{"compound": "CsCl-type RuSi", "space_group": "Pm3̄m, no. 221", "method": "r2SCAN-L", "formation energy [eV per atom]": -0.50, "lab value": "RuSi (phase not stated): formation enthalpy -67 kJ/mol, or -0.347 eV/atom (298 K)"}
{"compound": "CuCaBa", "space_group": "I4mm, no. 107", "method": "PET-OMAD-S (machine-learned potential)", "formation energy [eV per atom]": 0.06}
{"compound": "Co₃CaB", "space_group": "Pm3̄m, no. 221", "method": "r2SCAN+rVV10", "formation energy [eV per atom]": 0.16}
{"compound": "Nb₂TiC₂", "space_group": "Immm, no. 71", "method": "r2SCAN+rVV10", "formation energy [eV per atom]": -0.75}
{"compound": "CuMgP", "space_group": "F4̄3m, no. 216", "method": "HSE06 hybrid DFT", "formation energy [eV per atom]": -0.49}
{"compound": "cubic Li₃Sb", "method": "r2SCAN meta-GGA", "formation energy [eV per atom]": -0.75}
{"compound": "CdBa₂Se₂F₂", "space_group": "P4̄m2, no. 115", "method": "PET-MAD-S 1.6 (machine-learned potential)", "formation energy [eV per atom]": -2.73}
{"compound": "IrMnTiHf", "space_group": "P4mm, no. 99", "method": "DFT-LDA", "formation energy [eV per atom]": -0.66}
{"compound": "Ga₂Y₄O", "space_group": "I4/mmm, no. 139", "method": "HSE06 hybrid DFT", "formation energy [eV per atom]": -1.30}
{"compound": "ordered InP₀.₅Sb₀.₅", "space_group": "Pmc2₁, no. 26", "method": "PET-OMat-S (machine-learned potential)", "formation energy [eV per atom]": -0.14}
{"compound": "IrLiTe₂", "space_group": "R3̄m, no. 166", "method": "BEEF-vdW", "formation energy [eV per atom]": -0.39}
{"compound": "Pt₃PdTi₄Ge₄", "space_group": "P4̄3m, no. 215", "method": "r2SCAN meta-GGA", "formation energy [eV per atom]": -0.90}
{"compound": "SnPt₂Ir", "space_group": "P4/mmm, no. 123", "method": "DFT-LDA", "formation energy [eV per atom]": -0.25}
{"compound": "Nb₂TaZrN₄", "space_group": "Pmm2, no. 25", "method": "GGA-PBEsol", "formation energy [eV per atom]": -1.43}
{"compound": "CoRhTa", "space_group": "P6₃/mmc, no. 194", "method": "HSE06 hybrid DFT", "formation energy [eV per atom]": -0.27}
{"compound": "AgNiC₄N₄", "space_group": "Cmcm, no. 63", "method": "PET-OMat-S+D3(BJ) (machine-learned potential)", "formation energy [eV per atom]": 0.49}
{"compound": "MoW₂TaP₄", "space_group": "C2, no. 5", "method": "revTPSS", "remark": "doubtful: it includes the strain energy of another functional's geometry", "formation energy [eV per atom]": -0.62}
{"compound": "Ga₅PAsSb₃", "space_group": "R3m, no. 160", "method": "PET-OMat-S (machine-learned potential)", "formation energy [eV per atom]": -0.18}
{"compound": "ZnAu₂GeS₄", "space_group": "I4̄2m, no. 121", "method": "DFT-LDA", "formation energy [eV per atom]": -0.30}
{"compound": "ordered Rb₀.₅Na₀.₅O₃", "space_group": "C2/m, no. 12", "method": "DFT-LDA", "remark": "doubtful: it includes the strain energy of another functional's geometry", "formation energy [eV per atom]": -0.85}
{"compound": "ZnLa2", "space_group": "C2/c", "method": "AM05", "remark": "doubtful: it includes the strain energy of another functional's geometry", "formation energy [eV per atom]": -0.11}
{"compound": "Al₆PdCuSr₂", "space_group": "Amm2, no. 38", "method": "AM05", "formation energy [eV per atom]": -0.36}
{"compound": "Y3Ru2Au", "space_group": "P4/mmm", "method": "DFT-LDA", "remark": "doubtful: it includes the strain energy of another functional's geometry", "formation energy [eV per atom]": -0.49}
{"compound": "Ti2N2O", "space_group": "C2/m", "method": "r2SCAN+D3(BJ)", "formation energy [eV per atom]": -2.15}